Simulation summary

* MnAl<sub>2</sub>I<sub>2</sub>Br<sub>6</sub> (space group #12): r2SCAN+U+rVV10 separation of the two highest valence bands in the VBM spin channel 0.00 eV
* Ac2PuH8 (space group Immm): r2SCAN meta-GGA separation of the two highest valence bands in the VBM spin channel 0.03 eV
* LiCuPdO4 (space group Imma): r2SCAN meta-GGA separation of the two highest valence bands in the VBM spin channel 0.25 eV
* Tl<sub>3</sub>CeY<sub>2</sub>Se<sub>6</sub> (space group #12): r2SCAN+rVV10 separation of the two highest valence bands in the VBM spin channel 0.48 eV, absolute energy difference between the majority- and minority-spin VBMs 0.43 eV
* FeUSe<sub>3</sub> (space group #63): r2SCAN meta-GGA separation of the two highest valence bands in the VBM spin channel 0.00 eV
* BiFeO<sub>4</sub> (space group #65): r2SCAN+U separation of the two highest valence bands in the VBM spin channel 0.06 eV
* LiGdO<sub>2</sub> (space group #14): r2SCAN meta-GGA separation of the two highest valence bands in the VBM spin channel 0.00 eV
* Cs<sub>3</sub>GdO<sub>3</sub> (space group #12): r2SCAN+rVV10 separation of the two highest valence bands in the VBM spin channel 0.00 eV
* rhombohedral LaFeO<sub>3</sub> (space group #167): r2SCAN+U separation of the two highest valence bands in the VBM spin channel 0.07 eV
* Ga2PaCl8 (space group C2/m): r2SCAN+rVV10 separation of the two highest valence bands in the VBM spin channel 2.12 eV, absolute energy difference between the majority- and minority-spin VBMs 2.12 eV
* Mg<sub>6</sub>ZnMnO<sub>8</sub> (space group #123): r2SCAN+U separation of the two highest valence bands in the VBM spin channel 0.13 eV
* C<sub>16</sub>H<sub>24</sub>Mn<sub>3</sub>N<sub>22</sub>O<sub>10</sub> (space group #2): r2SCAN+rVV10 separation of the two highest valence bands in the VBM spin channel 0.13 eV
* Ag<sub>3</sub>AuIn<sub>3</sub>O<sub>8</sub> (space group #2): r2SCAN meta-GGA separation of the two highest valence bands in the VBM spin channel 0.11 eV
* SmPuN2Br (space group P21/m): r2SCAN meta-GGA separation of the two highest valence bands in the VBM spin channel 0.00 eV
* C28H34CuN4O6 (space group P-1): r2SCAN+rVV10 separation of the two highest valence bands in the VBM spin channel 0.36 eV, absolute energy difference between the majority- and minority-spin VBMs 0.29 eV
* CsFeUN<sub>3</sub> (space group #11): r2SCAN meta-GGA separation of the two highest valence bands in the VBM spin channel 0.06 eV